DFT results

K5RbOTe2 (I4mm)
functional: HSE
remark: doubtful: it includes the strain energy of another functional's geometry
energy relative to the composition-weighted average of Rb6OTe2 and K6OTe2 in their Fm-3m forms: 2.277 meV per atom